Calculated properties

## CrFeB$_{4}$ (P$\bar{6}$m2, No. 187)
PET-OMat-S (machine-learned potential) results
elastic constant C$_{44}$: 247.9 GPa